* AcCsSSe(11-20) surface in R3m, #160, thickness t = 6.7 Å: GGA-PBEsol surface energy 0.60 J/m2
* Si3Ta5 in Fmmm, #69, substitutional Au impurity at the Si site (10-fold site), substituted fraction x = 1/12: HSE03 density of states within about 0.4 eV of the Fermi level 0.257 states/eV per atom